First-principles data

At the HSE level, a V_O–N complex near the a-Al₂O₃/bixbyite In₂O₃(001) interface (in the bixbyite In₂O₃ region, d = 2.4 Å from interface 1) (remark: one site in one model) shows a net spin moment (charge state -1) of 0.00 μB, a length of the N atom's shortest bond, to In (charge state -1) of 2.07 Å and an intrinsic atomic orbital (IAO) charge of the N atom (charge state -1) of -0.97 e.
According to HSE, Se_ads on the S surface of free-standing monolayer 2H-WSSe (Janus) (remark: such sites, shapes and spins missed their lab check) has a net spin moment (charge +1) of 1 μB, a net spin moment (charge 0) of 0.0 μB and a net spin moment (charge -1) of 1 μB.
According to HSE, substitutional Al at a Si dangling-bond site back-bonded to three N atoms near the SiO₂/Si₃N₄ interface (2.0 angstroms inside the Si₃N₄ (amorphous) from interface 1) (remark: one site in one model) has a net spin moment (charge state +1) of 1 μB, a length of the Al atom's shortest bond, to N (charge state +1) of 1.781 Å, an intrinsic atomic orbital (IAO) charge of the Al atom (charge state +1) of 1.16 e and a largest Hirshfeld spin of one atom, on N (charge state +1) of 0.58 μB.
At the HSE level, near-interfacial V_O defect with one F atom added, a-HfO₂ on a-InGaZn₄O₇ (1.0 angstroms inside the HfO₂ (amorphous) from interface 1) (remark: one site in one model) shows a net spin moment (charge state +1) of 0.00 μB, a length of the F atom's shortest bond, to Zn (charge state +1) of 2.009 Å and an intrinsic atomic orbital (IAO) charge of the F atom (charge state +1) of -0.56 e.
According to HSE, S site substituted by O₂ in free-standing 2D 1T-SnS₂ (remark: such sites, shapes and spins missed their lab check) has a net spin moment (charge +2) of 0.0 μB, a net spin moment (charge +1) of 1 μB and a net spin moment (charge 0) of 0.0 μB.
At the HSE level, N on S's site in free-standing monolayer 2H-MoS2 (remark: such sites, shapes and spins missed their lab check) shows a net spin moment (charge -1) of 0.0 μB, a distance from the N atom to its nearest neighbour, Mo (charge -1) of 2.00 Å and a Bader charge of the N atom (charge -1) of -1.18 e.
According to HSE, free-standing InSe monolayer with Bi at the Se site (remark: such sites, shapes and spins missed their lab check) has a net spin moment (charge +1) of 0.0 μB, a distance from the Bi atom to its nearest neighbour, Se (charge +1) of 2.81 Å, a Bader charge of the Bi atom (charge +1) of 0.14 e, a net spin moment (charge 0) of 1 μB, a distance from the Bi atom to its nearest neighbour, In (charge 0) of 2.84 Å and a Bader charge of the Bi atom (charge 0) of -0.23 e.
According to HSE, O_S substitutional impurity in unsupported 2D penta-PdS₂ (remark: such sites, shapes and spins missed their lab check) has a net spin moment (charge -1) of 1 μB, a distance from the O atom to its nearest neighbour, S (charge -1) of 1.62 Å and a Bader charge of the O atom (charge -1) of -1.14 e.